TiV₂C₂ [R-3m], (11-20) slab, film thickness 10.3 Å | HSE06 hybrid DFT | computed band gap: 0.00 eV
Mg₂Cd₂ZnTe₅ [Cm], Sb replacing Te (Sb_Te) (site 1 of 5), on 1 of 15 sublattice sites | r2SCAN meta-GGA | substitution energy: 2.39 eV